Computed values

Task: estimate the N12 result for TaV3Co4Ge4 (Pm).
Answer: near-Fermi-level density of states (DOS, window half-width ≈ 0.4 eV) 0.840 states/eV per atom

Task: estimate the PBEsol result for Li3N (P6/mmm) (under biaxial strain of -1.2% in the (0001) plane).
Answer: lattice parameter along the a axis 3.566 angstrom, unit cell dimension c 3.854 angstrom, D_calc 1.363 g cm⁻³, mean nearest-neighbour (NN) spacing 1.993 angstrom, shortest N–neighbor distance in the first coordination shell 1.927 angstrom and longest N–neighbour distance in the first coordination sphere 2.059 angstrom
Measurements on unstrained Li3N (P6/mmm) find a = 3.665, c = 3.889 Å. Measurements on unstrained Li3N (hexagonal, P6/mmm) find a density of 1.27 g/cm³ (298 K).